compound, symmetry, system, method, result
CsCl-type ruthenium aluminide, -, "Al-site Re, 1 out of 16", DFT-r2SCAN, lattice constant a 2.988 Å; mean distance from the doped site to its 8 nearest neighbours 2.570 Å; change in volume per atom 0.566 %
CsCaInBr6, P312, -, DFT-HSE06, lattice constant a 7.318 Å; lattice constant c 8.107 Å
Ta2AgCuAl2, Pm, -, DFT-r2SCAN, lattice constant a 5.044 Å; lattice constant b 8.208 Å; lattice constant c 5.103 Å
PbAl2TiO6, C2/c, -, DFT-HSE06, lattice constant a 8.715 Å; lattice constant b 11.09 Å; lattice constant c 6.132 Å; density 5.012 g/cm³; mean distance to the nearest neighbour 1.879 Å; β of the conventional cell 115.1 °
SrRhF6, R-3m, -, DFT-r2SCAN, lattice constant a 7.215 Å; lattice constant c 6.960 Å
MgBe2Se3, Cc, -, DFT-HSE06, lattice constant a 6.611 Å; lattice constant b 11.57 Å; lattice constant c 6.548 Å; density 3.903 g/cm³; mean distance to the nearest neighbour 2.281 Å; β of the conventional cell 108.4 °
cubic double perovskite Ba2YMoO6, -, "Mo-site W, 1 out of 4", DFT-r2SCAN, lattice constant a 8.396 Å; mean distance from the doped site to its 6 nearest neighbours 1.942 Å; change in volume per atom 0.150 %
Ir7Rh3, P-1, -, DFT-r2SCAN, lattice constant a 3.830 Å; lattice constant b 5.416 Å; lattice constant c 7.166 Å
AgAlSSe, I2_12_12_1, -, DFT-r2SCAN, lattice constant a 5.764 Å; lattice constant b 5.959 Å; lattice constant c 10.63 Å
α-rhombohedral boron, -, "substitutional Li (6-fold site), 1 out of 48", DFT-HSE06, lattice constant a 4.833 Å; lattice constant c 12.64 Å; mean distance from the doped site to its 6 nearest neighbours 2.040 Å; change in volume per atom 0.359 %
Na2MgH4Se2O10, P-1, "Pb substituting for Na, 1 in 4", DFT-r2SCAN, lattice constant a 5.663 Å; lattice constant b 5.971 Å; lattice constant c 7.328 Å; mean distance from the doped site to its 11 nearest neighbours 2.766 Å; change in volume per atom 4.304 %
Co3Pd, I4/mmm, "Co-site Cu (site 2 of 2), doped with 16.7% copper", DFT-r2SCAN, lattice constant a 3.719 Å; lattice constant c 7.007 Å; mean distance from the doped site to its 12 nearest neighbours 2.583 Å; change in volume per atom 0.781 %
NiAg4Al5, Pm, -, DFT-PBEsol, lattice constant a 2.899 Å; lattice constant b 4.204 Å; lattice constant c 12.68 Å
Zr2Pt2GaBi, I-42d, -, DFT-r2SCAN, lattice constant a 6.359 Å; lattice constant c 12.67 Å
CrPt7, Fm-3m, -, DFT-r2SCAN, lattice constant a 7.850 Å
ordered NbW0.5Mo0.5, P4/mmm, -, DFT-r2SCAN, lattice constant a 3.222 Å; lattice constant c 6.448 Å
NaInSi2O6 pyroxene, -, -, DFT-HSE06, lattice constant a 9.958 Å; lattice constant b 9.166 Å; lattice constant c 5.393 Å
In3Te4, R-3m, "Bi substituting for In (site 1 of 2), 1 in 12", r2SCAN+D3(BJ), lattice constant a 4.295 Å; lattice constant c 41.12 Å; mean distance from the doped site to its 6 nearest neighbours 3.106 Å; change in volume per atom 1.159 %
Sc2GaAlN4, Pm, "Zn substituting for Ga, 1 in 4", DFT-HSE06, lattice constant a 4.595 Å; lattice constant b 3.303 Å; lattice constant c 6.676 Å; mean distance from the doped site to its 4 nearest neighbours 2.097 Å; change in volume per atom 0.953 %
Ba2ZnSn, P2_1/m, "Sn-site Sb, 1 out of 8", DFT-r2SCAN, lattice constant a 7.054 Å; lattice constant b 4.841 Å; lattice constant c 9.509 Å; mean distance from the doped site to its 2 nearest neighbours 3.080 Å; change in volume per atom 0.069 %
V5Ga3, Fmmm, -, DFT-r2SCAN, lattice constant a 9.070 Å; lattice constant b 9.070 Å; lattice constant c 10.77 Å
In5NAs3Sb, R3m, "Sb-site Se, 1 out of 4", DFT-r2SCAN, lattice constant a 4.220 Å; lattice constant c 52.19 Å; mean distance from the doped site to its 4 nearest neighbours 2.736 Å; change in volume per atom -0.514 %
pyrite-type GeN2, -, "N-site Si, 1 out of 16", DFT-r2SCAN, lattice constant a 4.808 Å; mean distance from the doped site to its nearest neighbour 1.668 Å; change in volume per atom 8.213 %
CoCu, R3m, "Cu-site Au (site 4 of 4), doped with 6.25% gold", DFT-PBEsol, lattice constant a 2.484 Å; lattice constant c 49.75 Å; mean distance from the doped site to its 12 nearest neighbours 2.553 Å; change in volume per atom 2.014 %